When Ge<sub>6</sub>PbSe<sub>8</sub> (R-3) is calculated with r2SCAN+rVV10, the density of states N(E) averaged over approximately E<sub>F</sub> ± 0.4 eV is 0.359 states/eV per atom.
When Cs2LiIrO6 (Fm-3m) is calculated with SOGGA11-X, the computed minimum direct energy gap is 3.167 eV.
We ran WC on InGa<sub>2</sub>Sb<sub>3</sub>N<sub>6</sub> (Amm2) (with the lattice vectors of InGa<sub>2</sub>Al<sub>3</sub>N<sub>6</sub>) and found that its computed bandgap is 0.00 eV.
We ran PET-OMat-S (machine-learned potential) on Li<sub>2</sub>SrGeS<sub>3</sub>Se (Cm) (remark: without LO-TO splitting) and found that its highest optical phonon frequency at Γ is 376 cm^-1.
When Co<sub>4</sub>Pd<sub>3</sub>Ni<sub>3</sub> (P3m1) is calculated with PBEsol, the net spin moment is 0.99 μB per atom.
We ran r²SCAN on Zr7Mo (I4/mmm) and found that its computed bandgap is 0.00 eV.
We ran r2SCANh on CsTmS2 (R-3m) (-1% biaxial strain in the (0001) plane) and found that its maximum atom-resolved spin moment is 1.925 μB.
We ran rVV10 on C<sub>31</sub>H<sub>19</sub>N<sub>3</sub> (Cc) (under 3 GPa) and found that its directionally averaged hole effective mass (harmonic mean) is 2.425 m_e.
We ran r²SCAN on MgGeAl<sub>2</sub>In<sub>2</sub>Se<sub>8</sub> (Cm) and found that its density of states N(E) averaged over approximately E<sub>F</sub> ± 0.4 eV is 0.095 states/eV per atom.
We ran PBEsol on HfZrO<sub>2</sub>Se<sub>2</sub> (Pmm2) (under 10 GPa) and found that its lowest ω<sub>opt</sub>(Γ) (< 0 if imaginary) is 61.60 cm^-1.
When HfMnCrO6 (P312) (on the lattice of TiMnCrO6) is calculated with r²SCAN, the net spin moment is 0.56 μB per atom.
We ran PET-OMat-S (machine-learned potential) on PbGe<sub>7</sub> (P-4m2) and found that its shear modulus (VRH average) is 30.14 GPa, its E<sub>Hill</sub> is 75.21 GPa, its single-crystal elastic constant C11 is 92.42 GPa, its single-crystal elastic constant C12 is 20.57 GPa, its single-crystal elastic constant C13 is 35.55 GPa and its single-crystal elastic constant C33 is 78.49 GPa.